DFT results

r2SCAN predicts that CrAlSi (#43) has a magnetization M of 0.33 μB/atom.
r²SCAN+rVV10 predicts that C24H22Mn3N28 (#5) has a magnetization M of 0.06 μB/atom.
r2SCAN predicts that ScTi2Co2 (#139) has a magnetization M of 0.00 μB/atom.
r2SCAN gives MnAu7 (#225) a magnetization M of 0.00 μB/atom.
r²SCAN+rVV10 predicts that BaEuMgTe3 (#63) has a magnetization M of 1.17 μB/atom.
r2SCAN gives Gd4Al4O11 (#1) a magnetization M of 0.00 μB/atom.
r2SCAN predicts that UVN2 (#62) has a magnetization M of 0.00 μB/atom.
r2SCAN gives Sr4CaMn2O6S2 (#115) a magnetization M of 0.53 μB/atom.